We ran PBE0-D3(BJ)/SMD//B3LYP-D4 on acid-mediated (H3O⁺) hydrolytic scission of the Si–O bond in aqueous SiF3-OTi(OH)3 (a molecular model of titanium silicate) (3 extra explicit H2O, [etchant] = 1 M, associative pathway) (remark: this method missed its lab check; the change with temperature is unreliable; the metal has fewer neighbors than in many solids, so may react far more easily than its film; the metal may hold too few waters; forms with a further bridge, which can be much lower, were left out) and found that its base-10 logarithm of the per-bond Eyring rate in s⁻¹ at 80 °C and an etchant concentration of 1 mol L⁻¹ is 3.7 and its base-10 logarithm of the per-bond Eyring rate in s⁻¹ at 160 °C and an etchant concentration of 1 mol L⁻¹ is 3.6. When Si–O scission (cluster: Si(CH3)F2-OSiH3, model for: low-k SiCOH, etchant: aq. F⁻) (3 extra explicit H2O, [etchant] = 1 M, associative pathway) is calculated with PBE0-D3(BJ)/SMD//B3LYP-D4 (remark: this method missed its lab check; the change with temperature is unreliable; rough, as its top isn't a saddle), the base-10 logarithm of the per-bond Eyring rate in s⁻¹ at 80 °C and an etchant concentration of 1 mol L⁻¹ is 0.1. We ran r2SCAN-D4/SMD//B3LYP-D4 on cleavage of Hf-O in Hf(OH)3-OZr(OH)3 (cluster model for doped/mixed HfO2) by H3PO4, in water (1 M etchant, 3 more waters treated explicitly, bond from the metal to the incoming group forms first) (remark: this method missed its lab check; the change with temperature is unreliable; the metal has fewer neighbors than in many solids, so may react far more easily than its film; the metal may hold too few waters; ωB97M-V's barriers on metals are below measured ones; forms with a further bridge, which can be much lower, were left out) and found that its base-10 logarithm of the per-bond Eyring rate in s⁻¹ at 80 °C and an etchant concentration of 1 mol L⁻¹ is 4.6 and its base-10 logarithm of the per-bond Eyring rate in s⁻¹ at 160 °C and an etchant concentration of 1 mol L⁻¹ is 6.1. We ran DLPNO-CCSD(T)/CBS//B3LYP-D4 plus ωB97M-V/SMD solvation on Si–O bond hydrolysis of Si(OH)3-OH in water (associative pathway in pure water, 4 extra explicit H2O) (remark: this method missed its lab check; the change with temperature is unreliable) and found that its base-10 logarithm of the per-bond Eyring rate (s⁻¹) in neat water at 80 °C is -3.4 and its base-10 logarithm of the per-bond Eyring rate (s⁻¹) in neat water at 160 °C is -2.4. We ran r2SCAN-D4/SMD//B3LYP-D4 on Al-O bond breaking by H2O in the water-solvated Al(OH)F(H2O)-OAl(OH)2(H2O) cluster model of Al2O3 (hydrolytic cleavage in neat water with 3 additional explicit waters) (remark: this method missed its lab check; the change with temperature is unreliable; the metal has fewer neighbors than in many solids, so may react far more easily than its film; the metal may hold too few waters; ωB97M-V's barriers on metals are below measured ones; forms with a further bridge, which can be much lower, were left out) and found that its base-10 logarithm of the per-bond Eyring rate (s⁻¹) in neat water at 80 °C is 6.7 and its base-10 logarithm of the per-bond Eyring rate (s⁻¹) in neat water at 160 °C is 7.7. We ran PBE0-D3(BJ)/SMD//B3LYP-D4 on the aqueous cleavage of the Sn-O bond of Sn(OH)3-OGa(OH)2(H2O) (a cluster model of an oxide of In, Ga, Zn or Sn, such as IGZO or ITO) by HF (3 further explicit waters, etchant at 1 mol/L, a path on which the metal first binds the new group) (remark: this method missed its lab check; the metal has fewer neighbors than in many solids, so may react far more easily than its film; the metal may hold too few waters; ωB97M-V's barriers on metals are below measured ones; forms with a further bridge, which can be much lower, were left out) and found that its base-10 logarithm of the per-bond Eyring rate in s⁻¹ at 25 °C and an etchant concentration of 1 mol L⁻¹ is 4.6. When the aqueous cleavage of the Ge-O bond of Ge(OH)3-OH by HF with H3O⁺ (3 further explicit waters, etchant at 1 mol/L, its parts already together, associative path) is calculated with ωB97M-V/SMD//B3LYP-D4 (remark: this method missed its lab check; the change with temperature is unreliable), the per-bond log10 TST rate (rate in s⁻¹) for 1 M preassociated etchant at T = 80 °C is 6.3. We ran PBE0-D3(BJ)/SMD//B3LYP-D4 on the breaking by water, helped by NH3, of the Si-Si bond of an edge Si(OH)F-Si on a ten-atom silicon cage capped with H (a (100)-face cluster model of silicon), in aqueous solution (3 extra explicit H2O, [etchant] = 1 M, associative pathway) (remark: this method missed its lab check; the change with temperature is unreliable) and found that its base-10 logarithm of the per-bond Eyring rate in s⁻¹ at 80 °C and an etchant concentration of 1 mol L⁻¹ is 4.8. We ran r2SCAN-D4/SMD//B3LYP-D4 on Ta–O bond cleavage in TaO(OH)2-OTaO(OH)2 (a cluster model of Ta2O5) by OH⁻ in aqueous solution (6 extra explicit H2O, [etchant] = 1 M, hydrolysis pathway) (remark: this method missed its lab check; the change with temperature is unreliable; the metal has fewer neighbors than in many solids, so may react far more easily than its film; the metal may hold too few waters; ωB97M-V's barriers on metals are below measured ones; forms with a further bridge, which can be much lower, were left out) and found that its base-10 logarithm of the per-bond Eyring rate in s⁻¹ at 80 °C and an etchant concentration of 1 mol L⁻¹ is 4.0. When aqueous H2O2–H3O⁺ oxidation of the Si–Si bond of SiH2(SiH3)–SiH3 as a molecular model of silicon (3 more explicit waters, c(etchant) = 1 mol/L, etchant preassembled, oxidation in one step) is calculated with r2SCAN-D4/SMD//B3LYP-D4 (remark: this method missed its lab check; the change with temperature is unreliable; another saddle is lower in this method), the per-bond log10 TST rate (rate in s⁻¹) for 1 M preassociated etchant at T = 80 °C is -2.8. We ran LC-ωPBE-D3(BJ)/SMD//B3LYP-D4 on the aqueous cleavage of the Si-C bond of Si(OH)2F-CH2SiH3 (a cluster model of SiC or SiCO) by OH⁻ with N(CH3)4⁺ (3 further explicit waters, etchant at 1 mol/L, its parts already together, associative path) (remark: this method missed its lab check; the change with temperature is unreliable) and found that its per-bond log10 TST rate (rate in s⁻¹) for 1 M preassociated etchant at T = 80 °C is -6.2. We ran LC-ωPBE-D3(BJ)/SMD//B3LYP-D4 on Zn-Te bond breaking by H2O in the water-solvated Zn(OH)(H2O)2-TeH cluster model of ZnTe (hydrolytic cleavage in neat water with 3 additional explicit waters) (remark: this method missed its lab check; the change with temperature is unreliable; the vibrations don't confirm a saddle; the metal has fewer neighbors than in many solids, so may react far more easily than its film; the metal may hold too few waters; ωB97M-V's barriers on metals are below measured ones) and found that its base-10 logarithm of the per-bond Eyring rate (s⁻¹) in neat water at 80 °C is 4.8 and its base-10 logarithm of the per-bond Eyring rate (s⁻¹) in neat water at 160 °C is 4.4.